Computed values

[transition-state theory on rev-vdW-DF2//r²SCAN+rVV10] W(110) (clean surface), reaction Hf(OtBu)4 → Hf(OtBu)3* + OtBu* (Hf(OtBu)4 = tetrakis(tert-butoxo)hafnium) at a full inhibitor layer of butanethiol (bound by BuSH → C4H9S* + ½ H2; 6.1 per nm²), lateral cell area 1.48 nm², under 10 Pa of gas (remark: not checked against measurements; a surface atom is drawn up, over an unknown barrier; from a constrained structure, not a true saddle; the final products' energy is unknown; with estimated vibrations): log10 of the net rate per site in s⁻¹, ignoring competing reactions (150 °C) = -123.4, log10 of the net rate per site in s⁻¹, ignoring competing reactions (250 °C) = -101.2, log10 of the net rate per site in s⁻¹, ignoring competing reactions (350 °C) = -86.1